DFT results

reaction Ru(Me-amd)2(CO)2* → Ru(Me-amd)2(CO)* + CO* on Al-terminated RuAl(100) precovered with 2.5 CH3 per nm², 1.61 nm² cell, Me-amd: N,N'-dimethylacetamidinate
functional: harmonic transition-state theory on r2SCAN+rVV10//rev-vdW-DF2
remark: the same calculation in rev-vdW-DF2 missed its lab check on clean surfaces' barriers; the barrier may be far too high, as the path may not begin at the reactant's lowest pose; the saddle has no imaginary mode on a rigid slab; DFT didn't follow the whole path; may be too fast, as any rise to the separated fragments isn't counted
base-10 logarithm of the forward reaction rate constant in s⁻¹ at 200 °C: 0.8
base-10 logarithm of the forward reaction rate constant in s⁻¹ at 300 °C: 2.8
base-10 logarithm of the forward reaction rate constant in s⁻¹ at 400 °C: 4.3